DFT results

According to transition-state theory on RPBE//r2SCAN+rVV10, the ligand transfer O* + COF2 → O-COF* + F*, which hands F to a top Zr atom (originally bonded to 6 O) on bare monoclinic ZrO2(-111) (1.33 nm² cell) (remark: not checked against measurements; a higher saddle may lie on the way; a lower path may exist; the ligand ends on another atom; the saddle covers only a later part of the step) has a common logarithm of the elementary-step rate constant in s⁻¹ at 150 °C, referenced to the adsorbed state of 8.5, a common logarithm of the elementary-step rate constant in s⁻¹ at 250 °C, referenced to the adsorbed state of 9.2 and a common logarithm of the elementary-step rate constant in s⁻¹ at 350 °C, referenced to the adsorbed state of 9.7.
At the TASK level, near-interfacial V_O defect with one H atom added, a-Al₂O₃ on a-SiO₂ (5.2 Å into the amorphous Al2O3 from interface 1) (remark: one site in one model; a metastable level in HSE06; the glass itself may hold the carrier; includes a wider rearrangement of the stack; its depth differs with its charge; the same calculation in HSE06 missed its lab check) shows a trap energy ET − EV for the +1/0 transition, with respect to the a-Al₂O₃ valence band of 5.77 eV.
At the PBEsol ΔSCF on r2SCAN+rVV10 geometries level, an F atom (bonded to W, and to Co of the surface; F-W 1.99 Å, F-surface Co 2.09 Å; one of 2 alike) of intact adsorbed WF6 on adsorbate-free Co(0001) (coverage 1.19 per nm²) (remark: not checked against measurements; partly dissociated, with a bond stretched by over 18%) shows a ΔBE(F 1s) vs. F bonded to W in WF₆(g) (adsorbate-free surface work function Φ added) of -4.13 eV.
At the LAK on r2SCAN geometries level, an O atom (of a hydroxyl; neighbours Zn at 1.98 Å (which has 4 O), In at 2.23 Å (6 O), In at 2.27 Å (6 O); H at 0.969 Å; 0.97 Å from the defect) at an O vacancy holding two H (charge +2; as one H on metal and a hydroxyl; the missing O was bonded to 3 In and 1 Zn; nearest metals In at 2.1 Å, In at 2.1 Å, In at 2.6 Å, Zn at 2.9 Å and In at 3.2 Å) in amorphous In-Zn oxide (In:Zn = 2:1) (remark: such values missed their lab check; a learned potential made the glass) shows a ¹⁷O quadrupolar coupling constant C_Q of -6.22 MHz and an electric field gradient asymmetry parameter of 0.18.
At the RPBE//r2SCAN+rVV10 level, the reaction OH* + phenol → OPh* + H2O (surface group's replacement) on hydroxylated β-Ga₂O₃ substrate, (010) face, OH site density 5.8 nm^-2 (terminal) and 5.8 nm^-2 (bridging) (1.37 nm² cell) (remark: not checked against measurements; the barrier may be largely the molecule's release from another site) shows an activation barrier from the adsorbed state of 0.62 eV, a ΔE‡ measured from the infinitely separated reactants of 0.71 eV, an energy barrier of the reverse surface reaction, from adsorbed products of 0.09 eV and an overall kinetic barrier for reaction and desorption (largest cumulative climb between any state and a later one) of 0.71 eV.
According to transition-state theory on rev-vdW-DF2 with r2SCAN+rVV10's prefactor, an isolated Sn atom on the clean (101̄0) surface of wurtzite-phase ZnO (remark: the same calculation in r2SCAN+rVV10 missed its lab check on barriers; the adatom is metastable, as it's lower once it enters or rearranges the surface; assumes that the spin changes freely along the path) has a hop frequency per pathway in the second easiest direction at 25 °C of 5.8e-13 s⁻¹, a hop frequency per pathway in the second easiest direction at 100 °C of 7.1e-08 s⁻¹, a hop frequency per pathway in the second easiest direction at 250 °C of 0.045 s⁻¹ and a hop frequency per pathway in the second easiest direction at 400 °C of 75 s⁻¹.
According to r2SCAN+rVV10, the band of the antisymmetric La-F stretch of F bonded to three La (mixed with the antisymmetric La-F stretch of F bonded to four La; La-F stretch of F bonded to three La; 4 modes per cell) on fluorinated hexagonal La2O3(0001), with 15.0 F per nm² (1.2 nm² cell) (remark: one of several forms of this termination; less sure, as it couples to atoms that were held) has a proportion of the band due to the named motion of 33 %.
At the GGA-PBEsol level, wurtzite AlN with Ga on 8.33% of the cation sites and Lu on 8.33% of the cation sites (stress-free, one quasi-random Al40Ga4Lu4N48 cell, lowest unconstrained path found for polarization reversal in 48 formula units) (remark: not checked against measurements) shows a ferroelectric switching barrier of 84.6 meV per formula unit.
At the one-shot HSE06 on r2SCAN+rVV10 orbitals and geometries level, an isolated slab of 6 cation layers cleaved from bulk rutile TiO₂ (P42/mnm) along the (110) plane (2×1 cell, bare, doped with 1 Ta for Ti and 1 N for O per 38 Å² cell, dopants in the outermost cation layer) (remark: not checked against measurements; one-shot gaps come out too wide in this compound; the k-mesh can miss a band edge) shows an electron affinity (EA) at the face closest to the dopants of 4.08 eV, an electron affinity (EA) at the face farther from the dopants of 4.37 eV and a calculated band-gap energy (counting any surface states) of 3.58 eV.
At the r2SCAN meta-GGA level, the point defect Sb_Y in cubic Y₂O₃ (No. 206) (on the Y site with 6 O neighbours at a mean 2.28 Å, net spin 0 μB at charge +2 and 1 μB at charge +1) (remark: one charge is never the lowest (negative U); the host also self-traps holes; such values missed their lab check) shows a luminescence band width at 0 K for capture of a hole by the defect with charge +1 of 0.67 eV.
At the GGA-PBEsol level, an ordered alloy with manganese at a site fraction x = 1/16 on the tungsten sublattice of W (No. 229) (neutral W15Mn cell of symmetry Pm-3m) (remark: may be of another magnetic state) shows a mean a-axis lattice parameter in terms of the host cell of 3.137 Å.
At the HISS level, the Te_Si–Sb_Si complex in Si-I (net spin 0 μB at charge +1 and 1 μB at charge 0) (remark: it has rearranged away from the named sites; depends on the cell's size; such values missed their lab check) shows a luminescence band width at 0 K for capture of a hole by the defect with charge 0 of 0.07 eV.
According to r2SCAN meta-GGA, interstitial O near the interface of HfO2 on Si(001) (0.5 Å into the amorphous HfO2 from interface 1, the upper (001) face of Si against HfO2, bonded to 1 Hf + 2 Si at charge 0, bonded to 1 Hf + 1 Si at charge -2) (remark: one site in one model; one charge is only metastable; includes a wider rearrangement of the stack; the defect moves or rebonds away from this site; not converged with the cell's size; the same calculation in HSE06 missed its lab check) has a defect level (0/-2) above EV of silicon of 1.30 eV.
At the RPBE//rev-vdW-DF2 level, the reaction Rh(CH2CHCHCH2)(Cp)* → Rh(CH2CHCHCH2)* + (Cp)* on Rh(211) precovered with 7.9 NH per nm² (1.78 nm² cell) shows an apparent activation energy relative to the gas-phase reactant of 2.41 eV.
At the B3LYP-D4/C-PCM level, the third intermediate in the aqueous cleavage of the Ge-N bond of GeF3-NH2 (a cluster model of the oxidised surface of a nitride of Ge) by H2O2 (keeping its O-O bond) (3 further explicit waters, etchant at 1 mol/L, associative path; at this point: adduct) shows a r(Ge–N_leaving) of 1.985 Å, a d(Ge–O) of the new bond of 1.819 Å and an angle between the newly formed bond and the leaving-group bond of 97 deg.
According to GGA-PBEsol, the band of the O-H stretch of hydrogen-bonded OH bonded to Si (one mode per cell) at the reacting site before the step O-H* + O-Ru(EtCp)* → (O)2Ru* + EtCpH (earlier: Ru(EtCp)(dmpd) binds at O-H and loses dmpd as Hdmpd; dmpd = 2,4-dimethylpentadienyl) on amorphous SiO₂ surface model (OH coverage = 4.1 nm⁻²) (1.5 nm² cell) (remark: not checked against measurements; one small patch, and a learned potential made the glass; rough, from few k-points) has an IIR per cell (in-plane, x + y) of 5200 km/mol.
At the rev-vdW-DF2 level, the reaction H2* → 2 H* on Mo(110) precovered with 12.5 CO per nm² (1.12 nm² cell) (remark: not checked against measurements) shows a ΔE of reaction with adsorbates at infinite separation of -0.95 eV.
At the HSE06 hybrid DFT level, vacant O site near the boundary between HfO₂ and GaN(0001) (4.7 Å into the amorphous HfO2 from interface 2, the N face, (000-1), of GaN against HfO2, at a site bonded to 3 Hf, Fermi level at the VBM of GaN, against O2 molecules) (remark: one site in one model; not converged with the cell's size; a lower structure may be missing; not checked against measurements) shows a formation energy of the +2 charge state of -0.69 eV.
At the HSE06 on r2SCAN+rVV10 geometries level, Sr-substituted Pbca Hf₀.₅Zr₀.₅O₂ (antipolar orthorhombic), Sr/(all cations) = 6.25%, compensating O vacancy site fraction = 3.12% (clamped to the polar phase's (001) plane at +2% biaxial strain, in its own lowest orientation, one quasi-random Hf15Zr15Sr2O62 cell) (remark: not checked against measurements) shows a relative energy (polar Pca2_1 film = 0) of -26.4 meV per formula unit.
According to HSE06 on r2SCAN geometries, an O atom (bonded to 1 In, 1 Ga and 1 Zn; 2.50 Å from the defect) at an O vacancy with one H 2.7 Å away (charge -1; as H on metal; the missing O was bonded to 2 In and 1 Zn; the metals nearest to the vacant site are Zn at 1.7 Å, In at 1.7 Å, In at 2.3 Å, Zn at 3.2 Å and In at 3.3 Å) in low-density a-InGaZnO₄ (ρ = 5.53 g/cm³) (remark: such values missed their lab check; a learned potential made the glass; metals trap two of the electrons, and in HSE06 such forms are almost never as stable as charge +1) has a ¹⁷O quadrupolar coupling constant C_Q of 5.72 MHz.
At the transition-state theory with Eckart tunneling on ωB97M-V//ωB97X-D3(BJ) level, the gas-phase abstraction Mo((CH3)3CN)2Cl2 + SiH3 → Mo((CH3)3CN)2Cl + SiH3Cl (remark: not checked against measurements; overstated, as the saddle lies below the reactants) shows a decadic logarithm of the reaction rate constant in cm³ per molecule per second at 100 °C in the high-pressure limit of -9.4, a decadic logarithm of the reaction rate constant in cm³ per molecule per second at 200 °C in the high-pressure limit of -9.6, a decadic logarithm of the reaction rate constant in cm³ per molecule per second at 300 °C in the high-pressure limit of -10.2 and a decadic logarithm of the reaction rate constant in cm³ per molecule per second at 400 °C in the high-pressure limit of -10.6.
At the r2SCAN+rVV10 level, a (001) superlattice of rock-salt MgO and ZnO (1 and 1 cation planes in turn, stress-free) (remark: not checked against measurements) shows an energy with respect to 0.5 rock-salt MgO + 0.5 wurtzite ZnO of 68.8 meV per formula unit.
According to LAK on r2SCAN geometries, an In atom (bonded to 6 O; 3.59 Å from the defect) at an O vacancy holding one H (charge -1; as H on metal; the missing O was bonded to 4 In; nearest metals In at 1.9 Å, In at 2.2 Å, In at 2.4 Å, In at 2.4 Å and In at 3.4 Å) in a-In₂O₃ (remark: such values missed their lab check, which had only other elements; a learned potential made the glass; it may ionize in a larger cell; metals trap two of the electrons, and in HSE06 such forms are almost never as stable as charge +1; includes a lasting rearrangement of the glass) has a ¹¹⁵In quadrupole coupling C_Q (eQV_zz/h) of 114 MHz.
According to HSE06 hybrid DFT, In_Si near the a-SiO₂/a-InGaZnO₄ interface (0.2 Å into the amorphous SiO2 from interface 1, at a site bonded to 4 O) (remark: one site in one model; this method missed its lab check) has an isotropic part of the 17O hyperfine tensor at the atom with the largest spin, charge state 0 of -26.0 MHz.